Task: estimate the PBEsol result for a sheet of NiCl2.
Answer: conduction band minimum below the vacuum level 5.4 eV

Task: estimate the HSE06 result for a sheet of Ga2SeS (remark: doubtful).
Answer: conduction band minimum below the vacuum level 3.8 eV

Task: estimate the PBE+D3(BJ)+SOC result for a sheet of indium monoselenide (isotropic in-plane strain of -0.75%).
Answer: conduction band minimum below the vacuum level 4.5 eV

Task: estimate the PBEsol+SOC result for a sheet of Mo3TiSe4Te4 (in the Hf3TiSe4Te4 lattice) (remark: doubtful).
Answer: conduction band minimum below the vacuum level 5.1 eV

Task: estimate the r2SCAN+rVV10 result for a sheet of H2FeO2.
Answer: conduction band minimum below the vacuum level 1.1 eV

Q: What does PBE+D3 give for a sheet of MgCuCl4?
A: The conduction band minimum below the vacuum level is 6.0 eV.

Q: What does HSE06@PBE give for a sheet of bismuth telluride?
A: The conduction band minimum below the vacuum level is 4.2 eV.

Task: estimate the PBEsol result for a sheet of ordered Hf0.5Ti0.5S2 (in the HfTiSe4 lattice).
Answer: conduction band minimum below the vacuum level 5.6 eV

Q: What does r2SCAN give for a sheet of SnSSe (on the lattice of TiSSe) (remark: doubtful)?
A: The conduction band minimum below the vacuum level is 4.5 eV.

Task: estimate the MS2 result for a sheet of WSSe (isotropic in-plane strain of -0.75%) (remark: doubtful).
Answer: conduction band minimum below the vacuum level 4.0 eV

Task: estimate the BLYP result for a sheet of BiAs5Se2Te7 (in the BiSb5Se2Te7 lattice).
Answer: conduction band minimum below the vacuum level 4.7 eV

Q: What does PBEsol+SOC give for a sheet of GaSBr?
A: The conduction band minimum below the vacuum level is 4.9 eV.

Task: estimate the PBEsol result for a sheet of gallium selenide.
Answer: conduction band minimum below the vacuum level 3.8 eV

Q: What does LDA give for a sheet of tin(II) iodide?
A: The conduction band minimum below the vacuum level is 4.3 eV.

Task: estimate the HSE06@PBE result for a sheet of BiSbTe3 (isotropic in-plane strain of +0.5%) (remark: doubtful).
Answer: conduction band minimum below the vacuum level 4.2 eV

Q: What does HSEsol give for a sheet of manganese phosphorus trisulfide (isotropic in-plane strain of +1.5%)?
A: The conduction band minimum below the vacuum level is 4.5 eV.